MgSr$_{7}$ in No. 187 by PBE+D3(BJ) (remark: doubtful) => electronic DOS in a window of about ±0.4 eV centered on the Fermi energy 1.268 states/eV per atom
α-quartz GeO$_{2}$ by DFT (PBEsol) => unit cell dimension a 4.990 Å, unit-cell edge length c 5.692 Å, crystallographic density D$_{x}$ 4.246 g/cc, mean NN distance 1.754 Å, smallest interatomic separation 1.754 Å [measured: a = 4.972, c = 5.684 Å (trigonal, C8 type), density = 4.23 g/cm³ (trigonal, C8 type)]
AlSrSi in No. 187, bismuth substitutional on silicon ($\mathrm{Bi_{Si}}$), 1 out of 8 by DFT (PBE) => ΔE$_{sub}$ 0.79 eV
Bi$_{2}$SO$_{5}$ in No. 39 by r2SCAN+D3(BJ)-ATM => theoretical widest gap in the density of states around E$_{F}$ 3.139 eV, theoretical ε(lowest unoccupied) − ε(highest occupied) 3.139 eV
ZrGeSi$_{4}$N$_{8}$ in No. 6 by GFN1-xTB (tight binding) (remark: doubtful: it relaxed to a cell whose proportions differ from the given one's by over 8%) => polycrystalline P-wave velocity 7.049 km s⁻¹, aggregate shear-wave velocity V$_{S}$ 3.368 km s⁻¹, Debye temperature Θ$_{D}$ from the average sound velocity 497.2 K
PbCdPt in No. 129, (1 0 0) facet, film 14.2 angstroms in thickness by DFT (PBE) (remark: doubtful: the k-mesh, or the interpolation on it, may be too coarse) => DOS at E$_{F}$ 0.481 states/eV per atom
SnSi$_{4}$C$_{3}$Ge$_{2}$ in No. 156, neutral silicon vacancy ($\mathrm{V_{Si}}$) (site 3 of 4), 30-site supercell by optB88-vdW => electronic DOS in a window of about ±0.4 eV centered on the Fermi energy 0.244 states/eV per atom
Al$_{6}$GaInAs$_{8}$ in No. 1 by DFT (PBE) => theoretical band-gap energy 1.29 eV
GaB3P4 in P-43m by r2SCAN meta-GGA => directional harmonic mean hole mass ⟨1/m$_{h}$*⟩⁻¹ 0.240 m₀
PtSSe in C2/m, Sb substituting for Pt (next to 2 S and 4 Se), 25% Sb by DFT (PBE) (remark: doubtful) => electronic DOS in a window of about ±0.4 eV centered on the Fermi energy 0.304 states/eV per atom
ordered Hf$_{0.5}$Ti$_{0.5}$ in No. 8, neutral titanium vacancy ($\mathrm{V_{Ti}}$) (site 1 of 3), 36-site supercell by DFT (PBEsol) => electronic DOS in a window of about ±0.4 eV centered on the Fermi energy 1.219 states/eV per atom
NaSb in P21/c, (001) surface, 16.4 Å film by DFT (PBEsol) => γ$_{surf}$ 0.23 J m⁻²